Calculated properties

CSi2 (No. 164), +1.5% strain applied along the [11-20] axis
functional: GFN1-xTB (tight binding)
average DOS within approximately ±0.2 eV of the Fermi level: 0.146 states/eV per atom
strain energy E_s: 1.622 meV atom⁻¹
uniaxial stress (+ tensile, − compressive): 2.614 GPa

HfMg4SiO8 (No. 12)
functional: MACE-MPA-0 (machine-learned potential)
volume: 11.0 Å³ per atom

ZrHf3Si4S4 (No. 107), (100) biaxial strain, ε = +1.6%
functional: DFT (PBE)
unit-cell edge length c: 16.50 Å
crystal density: 6.944 g/cm^3
avg. NN distance r_NN: 2.590 Å
minimum distance from S to its nearest neighbors: 2.642 Å
longest S–X distance (X = first-shell neighbor): 3.250 Å
strain along the (100) plane normal: -0.753 %

Zn3InFeO6 (Cm)
functional: PBE+U
volume: 12.4 Å³ per atom